DFT results

At the r2SCAN-L level, Al6NbTi (Cmme, No. 67) (at 8 GPa) shows a DOS within ~0.4 eV of EF of 0.294 states/eV per atom.